Calculated properties

formula, symmetry, system, functional, remark, surface energy [J/m2]
SrMoF6, Fm-3m, "(110) surface, 9.2 Å film", DFT-PBEsol, -, 0.38
Pd3ZnIn2 (110), P4/mmm, thickness t = 11.2 Å, r²SCAN+SOC, doubtful: it includes the strain energy of another functional's geometry, 0.98
Y2Ga3Al3 (10-11), R-3m, thickness t = 10.4 Å, MACE-MPA-0 (machine-learned potential), -, 1.00
Ta3Al2 (100), P4/mbm, thickness t = 10.4 Å, r²SCAN+SOC, doubtful: it includes the strain energy of another functional's geometry, 2.90
Hf2IrSi2, P4/mbm, "(100) surface, 6.2 Å film", PET-MAD-S 1.6 (machine-learned potential), -, 2.31
AgAlO2 (110), I-42d, thickness t = 8.7 Å, DFT-PBEsol, -, 1.37
perovskite NaFeF3 (100), -, thickness t = 8.5 Å, hybrid DFT (HSE06), -, 0.46
RbNaS (100), P4/nmm, thickness t = 9.3 Å, DFT (r2SCAN), -, 0.40